Computed values

| crystal | case | method | remark | result |
|---|---|---|---|---|
| Ag_4 cluster on the clean InP(110) surface | adsorption only, no surface reaction | DFT (PBEsol) | the same calculation in r2SCAN+rVV10 missed its lab check; an atom lies within the surface; the flat form isn't level | energy of the heaped or upright form less the flat-lying form -0.20 eV |
| H_i defect in amorphous In-Zn oxide, cation ratio In:Zn = 1:5 | avg. over sites | HISS | a learned potential made the glass; not checked against measurements; only 9 of 24 sites gave a value; a larger cell would probably lower r2SCAN's barrier at most sites | lowest single-hop barrier (charge -1, from H on metal to a hydroxyl) 1.31 eV |